Calculated properties

Formula & Space group & System & Method & Remark & Result \\
\hline
4H-silicon carbide & - & (F$_\text{C}$–C$_\text{Si}$) defect complex, 4H polytype, charge -1, Cs symmetry, local vibrational mode: the only one, mostly of atoms other than the defect's C and F, in a phonon gap & r²SCAN & - & squared amplitude of the mode's normalized mass-weighted eigenvector on one C atom 1.62 Å from the defect's C 0.25; kinetic-energy fraction of the mode carried by the higher-contributing of 2 C atoms 1.61 Å from the defect's C 0.11; fraction of the mode's kinetic energy on a C atom 1.61 Å from the defect C (smaller fraction of 2 such atoms) 0.10; fraction of the mode's kinetic energy localized on the defect's C atom 0.04 \\
M-phase (P21/c) Hf$_{0.5}$Zr$_{0.5}$O$_2$ ($\bar{1}$01) film with 7 layers of metal ions and vacuum on both sides & - & Hf and Zr in alternate planes, bare & HSE06 on r2SCAN+rVV10 geometries & not checked against measurements & surface energy γ (mean of both faces) 1.4 J/m²; energy difference E − E$_m$ (m: bulk monoclinic P21/c phase) 443.1 meV per cation; absolute vacuum-level difference between the two surfaces 0.01 eV \\
amorphous InGaZnO4 of low density (5.24 g/cm³) & - & Zn atom (bonded to 4 O; 3.66 Å from the defect) at an O vacancy holding one H (charge +1; as H on metal; the missing O was bonded to 1 In, 1 Ga and 1 Zn; nearest metals Zn at 1.9 Å, In at 2.2 Å, Zn at 2.7 Å, Ga at 2.9 Å and In at 3.2 Å) & r²SCAN & not checked against measurements; a learned potential made the glass; without the cell's charged background, about 0.2 eV higher per unit of positive charge; with the core hole its sign may differ & ΔE$_B$(Zn 1s, initial state) with respect to the pristine-film Zn average 0.51 eV; initial-state ΔBE(Zn 1s) vs. the same atom without the defect -0.01 eV \\
titanium carbide (TiC) & Fm$\bar{3}$m, No. 225 & random substitution of titanium by silicon, 12.0 per 100 lattice sites, or 24% of the Ti sites & PBEsol & - & DOS at E$_F$ 0.17 states/(eV atom) \\